First-principles data

Task: estimate the HSE06 (relaxed in HSE06) result for a substitutional nitrogen impurity (N_O) in amorphous In<sub>2</sub>O<sub>3</sub> (at an O site originally bonded to In at 2.15 Å, In at 2.17 Å, In at 2.20 Å, In at 2.33 Å) (remark: a learned potential made the glass; not checked against measurements, and a related check on crystals missed; one site in one model).
Answer: reaction energy for filling the oxygen vacancy with ½N<sub>2</sub> (charge state 0 → -1, Fermi level at the CBM, negative if favorable) 0.90 eV

Q: What does HSE06 (relaxed in HSE06) give for F on O's site in amorphous In-Zn oxide (In:Zn = 1:1) (at an O site originally bonded to Zn at 1.97 Å, In at 2.17 Å, In at 2.17 Å, In at 2.22 Å) (remark: a learned potential made the glass; not checked against measurements; one site in one model)?
A: The reaction energy for filling the oxygen vacancy with ½F<sub>2</sub> (charge state +2 → +1, Fermi level at the CBM, negative if favorable) is -4.39 eV.

Task: estimate the r²SCAN result for the fluorine-on-oxygen substitutional defect in amorphous indium-gallium-zinc oxide (In:Ga:Zn molar ratio of 3:1:1) (at an O site originally bonded to In at 2.09 Å, In at 2.12 Å, In at 2.15 Å) (remark: a learned potential made the glass; not checked against measurements; one site in one model).
Answer: reaction energy for filling the oxygen vacancy with ½F<sub>2</sub> (charge state +2 → +1, Fermi level at the CBM, negative if favorable) -4.33 eV

Q: What does HSE give for the fluorine-on-oxygen substitutional defect in amorphous indium-gallium-zinc oxide (In:Ga:Zn molar ratio of 2:1:3) (at an O site originally bonded to In at 2.15 Å, In at 2.18 Å, In at 2.22 Å, In at 2.28 Å) (remark: a learned potential made the glass; not checked against measurements; one site in one model)?
A: The reaction energy for filling the oxygen vacancy with ½F<sub>2</sub> (charge state +2 → +1, Fermi level at the CBM, negative if favorable) is -3.91 eV.

Task: estimate the r²SCAN result for N on O's site in amorphous In-Ga oxide (In:Ga = 1:5) (at an O site originally bonded to Ga at 1.85 Å, Ga at 1.86 Å, In at 2.18 Å) (remark: a learned potential made the glass; not checked against measurements, and a related check on crystals missed; one site in one model).
Answer: reaction energy for filling the oxygen vacancy with ½N<sub>2</sub> (charge state 0 → -1, Fermi level at the CBM, negative if favorable) 0.26 eV and reaction energy for filling the oxygen vacancy with ½N<sub>2</sub> (charge state +2 → -1, Fermi level at the CBM, negative if favorable) -0.96 eV

Q: What does HISS give for F-doped amorphous In-Zn-O (one F_O, In:Zn = 2:1) (at an O site originally bonded to In at 2.13 Å, In at 2.17 Å, In at 2.18 Å, In at 2.24 Å) (remark: a learned potential made the glass; not checked against measurements; one site in one model)?
A: The reaction energy for filling the oxygen vacancy with ½F<sub>2</sub> (charge state +2 → +1, Fermi level at the CBM, negative if favorable) is -3.80 eV.

Task: estimate the HSE result for N-doped amorphous Ga-Zn-O (one N_O, Ga:Zn = 1:2) (at an O site originally bonded to Ga at 1.82 Å, Zn at 1.92 Å, Zn at 1.99 Å) (remark: a learned potential made the glass; not checked against measurements, and a related check on crystals missed; one site in one model).
Answer: reaction energy for filling the oxygen vacancy with ½N<sub>2</sub> (charge state 0 → -1, Fermi level at the CBM, negative if favorable) -0.18 eV and reaction energy for filling the oxygen vacancy with ½N<sub>2</sub> (charge state +2 → -1, Fermi level at the CBM, negative if favorable) -1.51 eV

Task: estimate the HISS result for F on O's site in amorphous InGaZnO4 of low density (4.75 g/cm³) (mean over sites) (remark: a learned potential made the glass; not checked against measurements).
Answer: reaction energy for filling the oxygen vacancy with ½F<sub>2</sub> (charge state 0 → +1, Fermi level at the CBM, negative if favorable) -4.20 eV

Task: estimate the HISS result for F-doped amorphous In-Ga-O (one F_O, In:Ga = 1:2) (at an O site originally bonded to Ga at 1.85 Å, In at 2.12 Å, In at 2.19 Å, Ga at 2.21 Å) (remark: a learned potential made the glass; not checked against measurements; one site in one model).
Answer: reaction energy for filling the oxygen vacancy with ½F<sub>2</sub> (charge state 0 → +1, Fermi level at the CBM, negative if favorable) -4.08 eV and reaction energy for filling the oxygen vacancy with ½F<sub>2</sub> (charge state +2 → +1, Fermi level at the CBM, negative if favorable) -5.68 eV

Q: What does HSE give for the nitrogen-on-oxygen substitutional defect in amorphous indium-gallium-zinc oxide (In:Ga:Zn molar ratio of 1:1:2) (mean over 3 sites with 2 Ga + 1 Zn around the replaced O) (remark: a learned potential made the glass; not checked against measurements, and a related check on crystals missed)?
A: The reaction energy for filling the oxygen vacancy with ½N<sub>2</sub> (charge state +2 → -1, Fermi level at the CBM, negative if favorable) is -0.23 eV.

Q: What does HSE06 (relaxed in HSE06) give for Cl on O's site in amorphous In-Zn oxide (In:Zn = 1:3) (at an O site originally bonded to Zn at 1.92 Å, Zn at 1.96 Å, Zn at 1.99 Å, Zn at 2.02 Å) (remark: a learned potential made the glass; not checked against measurements; one site in one model; includes a lasting rearrangement of the glass)?
A: The reaction energy for filling the oxygen vacancy with ½Cl<sub>2</sub> (charge state 0 → +1, Fermi level at the CBM, negative if favorable) is -2.66 eV and the reaction energy for filling the oxygen vacancy with ½Cl<sub>2</sub> (charge state +2 → +1, Fermi level at the CBM, negative if favorable) is -1.96 eV.

Q: What does r²SCAN give for the fluorine-on-oxygen substitutional defect in amorphous indium-gallium-zinc oxide (In:Ga:Zn molar ratio of 3:2:1) (at an O site originally bonded to Zn at 2.01 Å, In at 2.04 Å, In at 2.10 Å) (remark: a learned potential made the glass; not checked against measurements; one site in one model)?
A: The reaction energy for filling the oxygen vacancy with ½F<sub>2</sub> (charge state 0 → +1, Fermi level at the CBM, negative if favorable) is -4.53 eV and the reaction energy for filling the oxygen vacancy with ½F<sub>2</sub> (charge state +2 → +1, Fermi level at the CBM, negative if favorable) is -4.10 eV.

Q: What does HSE06 (relaxed in HSE06) give for the nitrogen-on-oxygen substitutional defect in amorphous indium-gallium-zinc oxide (In:Ga:Zn molar ratio of 4:1:1) (at an O site originally bonded to Ga at 2.00 Å, Zn at 2.07 Å, In at 2.27 Å, In at 2.30 Å) (remark: a learned potential made the glass; not checked against measurements, and a related check on crystals missed; one site in one model)?
A: The reaction energy for filling the oxygen vacancy with ½N<sub>2</sub> (charge state +2 → -1, Fermi level at the CBM, negative if favorable) is 2.27 eV.

Task: estimate the HSE06 (relaxed in HSE06) result for F on O's site in amorphous In-Ga-Zn oxide (In:Ga:Zn = 2:3:1) (at an O site originally bonded to Ga at 1.86 Å, Zn at 2.05 Å, In at 2.10 Å, In at 2.30 Å) (remark: a learned potential made the glass; not checked against measurements; one site in one model).
Answer: reaction energy for filling the oxygen vacancy with ½F<sub>2</sub> (charge state 0 → +1, Fermi level at the CBM, negative if favorable) -3.89 eV and reaction energy for filling the oxygen vacancy with ½F<sub>2</sub> (charge state +2 → +1, Fermi level at the CBM, negative if favorable) -3.27 eV

Task: estimate the DD-PBE0 result for the nitrogen-on-oxygen substitutional defect in amorphous indium-gallium-zinc oxide (In:Ga:Zn molar ratio of 1:2:1) (at an O site originally bonded to Zn at 1.99 Å, In at 2.16 Å, Ga at 2.18 Å, In at 2.23 Å) (remark: a learned potential made the glass; not checked against measurements, and a related check on crystals missed; one site in one model).
Answer: reaction energy for filling the oxygen vacancy with ½N<sub>2</sub> (charge state 0 → -1, Fermi level at the CBM, negative if favorable) -0.09 eV and reaction energy for filling the oxygen vacancy with ½N<sub>2</sub> (charge state +2 → -1, Fermi level at the CBM, negative if favorable) -1.74 eV

Q: What does r²SCAN give for the nitrogen-on-oxygen substitutional defect in amorphous indium-gallium-zinc oxide (In:Ga:Zn molar ratio of 2:1:2) (at an O site originally bonded to Ga at 1.82 Å, In at 2.17 Å, In at 2.27 Å, In at 2.31 Å) (remark: a learned potential made the glass; not checked against measurements, and a related check on crystals missed; one site in one model)?
A: The reaction energy for filling the oxygen vacancy with ½N<sub>2</sub> (charge state 0 → -1, Fermi level at the CBM, negative if favorable) is -0.28 eV and the reaction energy for filling the oxygen vacancy with ½N<sub>2</sub> (charge state +2 → -1, Fermi level at the CBM, negative if favorable) is 0.05 eV.